Simulation summary

amorphous InGaZnO_x (In/Ga/Zn molar ratio 1/4/1), Ga atom (with a share of the trapped electrons; neighbours O at 1.85, 1.86 and 1.89 Å; nearest metal In at 2.53 Å; 3.61 Å from the defect) at interstitial H (charge -1; as a hydroxyl; nearest metals Ga at 2.5 Å, Ga at 2.7 Å, In at 2.7 Å, In at 2.7 Å and Zn at 2.8 Å) by HSE06 ΔSCF on r2SCAN geometries (remark: not checked against measurements; a learned potential made the glass; metals trap two of the electrons, and in HSE06 such forms are almost never as stable as charge +1; includes a lasting rearrangement of the glass; without the cell's charged background, about 0.2 eV higher per unit of positive charge) -> Ga 2p chemical shift in binding energy, referenced to the average of all Ga sites in the defect-free film -0.31 eV
atomic Cl adsorbed on Al-terminated D023-ZrAl3(110) by rev-vdW-DF2 (remark: this method missed its lab check) -> adsorption energy E$_{ads}$ (negative = bound) -4.11 eV, formation energy relative to HCl(g) and H$_2$(g) -1.83 eV
gas-phase formation of GaI$_3$ and CH$_4$ from Ga(CH$_3$)I$_2$ and HI by protonolysis by transition-state theory with Eckart tunneling on PBE0-D3(BJ)//ωB97X-D3(BJ) (remark: the same calculation in ωB97M-V missed its lab check on rates) -> log₁₀ of the rate coefficient in cm³ molecule⁻¹ s⁻¹ at 100 °C in the high-pressure limit -19.1, log₁₀ of the rate coefficient in cm³ molecule⁻¹ s⁻¹ at 200 °C in the high-pressure limit -18.0, log₁₀ of the rate coefficient in cm³ molecule⁻¹ s⁻¹ at 300 °C in the high-pressure limit -17.3, log₁₀ of the rate coefficient in cm³ molecule⁻¹ s⁻¹ at 400 °C in the high-pressure limit -16.8
CH$_2$CHCHCH$_2$ on Al-terminated Ni$_2$Al$_3$(10$\bar{1}$1) by r2SCAN+rVV10//rev-vdW-DF2 (remark: the same calculation in rev-vdW-DF2 missed its lab check) -> adsorption energy E$_{ads}$ (negative = bound) -2.79 eV, formation energy relative to CH$_4$(g) and H$_2$(g) 2.56 eV